Calculated properties

According to rev-vdW-DF2, the reaction Ru(C6H6)(tmm)* → Ru(cyclo[CCHCHCHCHCH])(tmm)* + H* on Ru(0001) precovered with 10.1 O per nm² (1.59 nm² cell, tmm: trimethylenemethane) (remark: this method missed its lab check on clean surfaces' barriers; any barrier to entering the layer is left out) has an apparent activation energy relative to the gas-phase reactant of -0.11 eV.

According to r²SCAN+rVV10//rev-vdW-DF2, the dissociation step Ir(CH2CHCH2)(CO)3(ad) → Ir(CH2CHCH2)(CO)2(ad) + CO(ad) on Ir(211) precovered with 7.7 × 10¹⁴ CO/cm² (1.82 nm² cell) (remark: the same calculation in rev-vdW-DF2 missed its lab check on clean surfaces' barriers) has an apparent activation energy relative to the gas-phase reactant of -3.38 eV.

At the RPBE//rev-vdW-DF2 level, the reaction HI* → H* + I* on Mo(321) precovered with 6.3 I per nm² (1.11 nm² cell) (remark: any barrier to entering the layer is left out) shows an apparent activation energy relative to the gas-phase reactant of 0.35 eV.

According to RPBE//rev-vdW-DF2, the dissociation step Rh(CH2CHCH2)3(ad) → Rh(CH2CHCH2)2(ad) + CH2CHCH2(ad) on Rh(111) precovered with 1.9 × 10¹⁴ CH2CHCH2/cm² (1.57 nm² cell) (remark: the barrier may be far too high, as the path may not begin at the reactant's lowest pose; any barrier to entering the layer is left out; DFT didn't follow the whole path) has an apparent activation energy relative to the gas-phase reactant of 1.20 eV.